Simulation summary

When the W_Nb defect in tetragonal NbLaNaKO5 (space group No. 129) is calculated with r2SCAN with HSE06 band edges, the unpaired electrons (charge +1) is 0.00 and the unpaired electrons (charge 0) is 1.

When C on As's site in Al4Sb3As (space group P-43m) is calculated with r2SCAN+rVV10 with HSE06 band edges, the unpaired electrons (charge 0) is 1 and the unpaired electrons (charge -1) is 0.00.

We ran r2SCAN+rVV10 with HSE06 band edges on Sb on Se's site in BaAsSe3 (space group P21/c) (site 4e at 0.36 0.5 0.27) (remark: further charges may be stable) and found that its unpaired electrons (charge +3) is 0.00, its unpaired electrons (charge +2) is 1, its unpaired electrons (charge 0) is 1 and its unpaired electrons (charge -1) is 0.00.

When the C_N defect in orthorhombic GaInN2 (space group No. 26) (site 2a at 0 0.18 0.6) is calculated with r2SCAN with HSE06 band edges (remark: further charges may be stable), the unpaired electrons (charge 0) is 1 and the unpaired electrons (charge -1) is 0.00.

When the As_i defect in InP is calculated with r2SCAN+rVV10 with HSE06 band edges (remark: further charges may be stable), the unpaired electrons (charge +3) is 0.00, the unpaired electrons (charge +1) is 0.00, the unpaired electrons (charge 0) is 1 and the unpaired electrons (charge -1) is 0.00.

When As vacancy in VRuAs (space group F-43m) is calculated with r2SCAN with HSE06 band edges, the unpaired electrons (charge +1) is 0.00 and the unpaired electrons (charge 0) is 1.

When the V_Y defect in M'-TaYO4 is calculated with r2SCAN with HSE06 band edges, the unpaired electrons (charge -1) is 0.00, the unpaired electrons (charge -2) is 1 and the unpaired electrons (charge -3) is 0.00.

We ran r2SCAN with HSE06 band edges on F on S's site in KNbS2 (space group P63/mmc) and found that its unpaired electrons (charge +1) is 0.00 and its unpaired electrons (charge 0) is 1.

When the v_V defect in columbite-type V2ZnO6 is calculated with r2SCAN with HSE06 band edges, the unpaired electrons (charge -5) is 0.00.

We ran r2SCAN+rVV10 with HSE06 band edges on the Te_i defect in orthorhombic Cd3TeS2 (space group No. 43) and found that its unpaired electrons (charge +2) is 0.00, its unpaired electrons (charge +1) is 1 and its unpaired electrons (charge 0) is 0.00.

We ran r2SCAN with HSE06 band edges on the Ti_Li defect in ferroelectric NbLiO3 (space group No. 161) (remark: further charges may be stable) and found that its unpaired electrons (charge +3) is 0.00, its unpaired electrons (charge +2) is 1 and its unpaired electrons (charge +1) is 2.

When the As_Sc defect in zircon-type ScAsO4 (space group No. 141) is calculated with r2SCAN with HSE06 band edges (remark: further charges may be stable), the unpaired electrons (charge +2) is 0.00, the unpaired electrons (charge +1) is 1 and the unpaired electrons (charge 0) is 0.00.